Computed values

a-In–Ga–Zn–O with cation ratio In:Ga:Zn = 3:2:1, In atom (bonded to 5 O; 3.96 Å from the defect) at an O vacancy (charge +2; the missing O was bonded to 1 In and 2 Ga; nearest metals Ga at 1.7 Å, In at 2.4 Å, Ga at 2.9 Å, Ga at 3.0 Å and In at 3.4 Å) | DFT-r2SCAN (remark: not checked against measurements; a learned potential made the glass; includes a lasting rearrangement of the glass; without the cell's charged background, about 0.2 eV higher per unit of positive charge; with the core hole its sign may differ) | initial-state In 1s binding-energy shift (relative to its element's mean in the defect-free film): 0.47 eV | initial-state In 1s binding-energy shift (relative to the same atom without the defect): 0.14 eV
non-crystalline In-Zn oxide of metal composition In:Zn = 5:1, In atom (neighbours O at 2.06, 2.06, 2.17 and 2.17 Å; H at 1.87 Å; nearest metal Zn at 3.07 Å; 1.87 Å from the defect) at interstitial H (charge -1; as H on metal; nearest metals In at 1.9 Å, In at 2.0 Å, In at 2.8 Å, Zn at 3.0 Å and In at 3.2 Å) | DFT-r2SCAN (remark: not checked against measurements; a learned potential made the glass; usually not the lowest form at this charge; includes a lasting rearrangement of the glass; without the cell's charged background, about 0.2 eV higher per unit of positive charge; with the core hole its sign may differ) | initial-state In 1s binding-energy shift (relative to its element's mean in the defect-free film): -0.07 eV | initial-state In 1s binding-energy shift (relative to the same atom without the defect): 0.08 eV